crystal & system & functional & remark & result \\
\hline
H abstraction from N$_2$H$_4$* by Me-amd* yielding NH$_2$NH* and HMe-amd* on the (0001) surface of ruthenium & HMe-amd: N,N'-dimethylacetamidine, Me-amd: N,N'-dimethylacetamidinate & harmonic transition-state theory on optB88-vdW//rev-vdW-DF2 & the same calculation in rev-vdW-DF2 missed its lab check on barriers & log10 of the forward rate constant in s⁻¹ (200 °C, per site at unit coverages) 6.8; log10 of the forward rate constant in s⁻¹ (300 °C, per site at unit coverages) 7.6; log10 of the forward rate constant in s⁻¹ (400 °C, per site at unit coverages) 8.2; log10 of the backward rate constant in s⁻¹ (300 °C, per site at unit coverages) 6.5 \\
reaction Mo((CH3)3CN)(N(CH3)2)2* → Mo(N(CH3)2)2* + (CH3)3CN* on Mo(111) & - & harmonic transition-state theory on RPBE//rev-vdW-DF2 & - & log10 of the forward rate constant in s⁻¹ (200 °C) 11.2; log10 of the forward rate constant in s⁻¹ (300 °C) 11.5; log10 of the forward rate constant in s⁻¹ (400 °C) 11.7 \\
conversion of adsorbed C$_2$H$_4$ and adsorbed oxygen into adsorbed CH$_2$CH and adsorbed OH on Rh(111) & - & harmonic transition-state theory on r²SCAN+rVV10//rev-vdW-DF2 & the same calculation in rev-vdW-DF2 missed its lab check on barriers; the slab's lower magnetic state isn't used & log10 of the forward rate constant in s⁻¹ (200 °C, per site at unit coverages) -0.6; log10 of the forward rate constant in s⁻¹ (300 °C, per site at unit coverages) 1.7; log10 of the forward rate constant in s⁻¹ (400 °C, per site at unit coverages) 3.3; log10 of the backward rate constant in s⁻¹ (300 °C, per site at unit coverages) 2.4 \\
step from cyclo[CCHCHCHCHCH]* and O* (initial state) to cyclo[CCCHCHCHCH]* and OH* (final state) on the Ir(211) facet & - & harmonic transition-state theory on RPBE//rev-vdW-DF2 & - & log10 of the forward rate constant in s⁻¹ (200 °C, per site at unit coverages) -2.6; log10 of the forward rate constant in s⁻¹ (300 °C, per site at unit coverages) 0.1; log10 of the forward rate constant in s⁻¹ (400 °C, per site at unit coverages) 2.1; log10 of the backward rate constant in s⁻¹ (300 °C, per site at unit coverages) 0.1 \\